Simulation summary

With r2SCAN, we obtain for orthorhombic Ge1 Pt2 Zr1 in Cmcm an interband ε_2 at 0.5 eV of 17, an interband ε_2 at 0.75 eV of 17, an interband ε_2 at 1 eV of 15, an interband ε_2 at 1.25 eV of 16, an interband ε_2 at 1.5 eV of 20 and an interband ε_2 at 2 eV of 25.
With r2SCAN, we obtain for AgSe2 in Pnnm an interband ε_2 at 0.5 eV of 13, an interband ε_2 at 0.75 eV of 13, an interband ε_2 at 1 eV of 6.8, an interband ε_2 at 1.25 eV of 3.4, an interband ε_2 at 1.5 eV of 2.6 and an interband ε_2 at 2 eV of 2.4.
Calculations on orthorhombic Co5 Ta1 in Cmmm with r2SCAN yield an interband ε_2 at 3 eV of 28 and an interband ε_2 at 5 eV of 8.2.
With r2SCAN, we obtain for orthorhombic Al4 Cu8 Zn1 in Pmm2 an interband ε_2 at 3 eV of 12 and an interband ε_2 at 5 eV of 6.0.
With r2SCAN, we obtain for orthorhombic Hf1 P2 S2 Zr1 in Imm2 an interband ε_2 at 3 eV of 16 and an interband ε_2 at 5 eV of 13.
Calculations on monoclinic Pt1 Se6 Ta2 in C2/m with r2SCAN+rVV10 yield an interband ε_2 at 0.5 eV of 8.7, an interband ε_2 at 0.75 eV of 6.6, an interband ε_2 at 1 eV of 3.7, an interband ε_2 at 1.25 eV of 2.9, an interband ε_2 at 1.5 eV of 4.7 and an interband ε_2 at 2 eV of 6.5.
With r2SCAN, we obtain for tetragonal Au2 Er2 Sn1 in P4₂/mnm an interband ε_2 at 0.5 eV of 65, an interband ε_2 at 0.75 eV of 53, an interband ε_2 at 1 eV of 47, an interband ε_2 at 1.25 eV of 34, an interband ε_2 at 1.5 eV of 28 and an interband ε_2 at 2 eV of 24.
Calculations on orthorhombic Bi1 Ca1 In1 in Pnma with r2SCAN+rVV10 yield an interband ε_2 at 0.5 eV of 21, an interband ε_2 at 0.75 eV of 22, an interband ε_2 at 1 eV of 20, an interband ε_2 at 1.25 eV of 20, an interband ε_2 at 1.5 eV of 22 and an interband ε_2 at 2 eV of 23.
Calculations on orthorhombic Ge7 Ni2 Y3 in Cmmm with r2SCAN yield an interband ε_2 at 0.5 eV of 72, an interband ε_2 at 0.75 eV of 45, an interband ε_2 at 1 eV of 44, an interband ε_2 at 1.25 eV of 44, an interband ε_2 at 1.5 eV of 35 and an interband ε_2 at 2 eV of 23.
With r2SCAN, we obtain for orthorhombic Pt1 Rh4 in Immm an interband ε_2 at 3 eV of 15 and an interband ε_2 at 5 eV of 3.9.
With r2SCAN, we obtain for trigonal N2 Se1 U2 in P3̄m1 an interband ε_2 at 3 eV of 6.1 and an interband ε_2 at 5 eV of 6.2.
With r2SCAN, we obtain for LaYbOs2Si2 in P4mm an interband ε_2 at 0.5 eV of 55, an interband ε_2 at 0.75 eV of 20, an interband ε_2 at 1 eV of 20, an interband ε_2 at 1.25 eV of 21, an interband ε_2 at 1.5 eV of 18 and an interband ε_2 at 2 eV of 14.
With r2SCAN, we obtain for tetragonal Ag2 Ga2 Y1 in P4/nmm an interband ε_2 at 0.5 eV of 42, an interband ε_2 at 0.75 eV of 44, an interband ε_2 at 1 eV of 32, an interband ε_2 at 1.25 eV of 25, an interband ε_2 at 1.5 eV of 17 and an interband ε_2 at 2 eV of 12.
Calculations on anilite Cu₇S₄ with r2SCAN yield an interband ε_2 at 3 eV of 9.8 and an interband ε_2 at 5 eV of 7.3.
Calculations on tetragonal In5 Rh1 Yb1 in P4/mmm with r2SCAN yield an interband ε_2 at 3 eV of 12 and an interband ε_2 at 5 eV of 6.2.
With r2SCAN, we obtain for LaNiAuSn2 in P4/nmm an interband ε_2 at 3 eV of 12 and an interband ε_2 at 5 eV of 7.9.